Simulation summary

formula; space group; case; theory; result
Mo1 O8 Sr1 V2; C2/m, No. 12; -2.25% biaxial strain in the (010) plane; DFT-PBEsol; "largest spin moment on one atom 0.905 μB; energy relative to the unstrained cell 5.079 meV/atom; mean in-plane stress, positive in tension -2.301 GPa"
K4CdCl6; R-3c; -; DFT (r2SCAN); computed smallest direct gap 4.849 eV